At the PET-OMat-S (machine-learned potential) level, ScTiNi2 in P4/mmm, #123 shows a B0 of 122 GPa. According to M06-2X, Ba3SiSe5 in I4/mcm, #140 has a calculated bandgap energy of 4.61 eV. When Ba3SiSe5 (orthorhombic, Pnma) is measured, the band gap is 2.58 eV. At the DFT (LDA) level, Cs4TeSeS4 in Cm shows a heat of formation of -0.94 eV per atom. At the v2-sregTM level, BaIn2SnO6 in R3, #146 shows a me* of 0.22 m_e.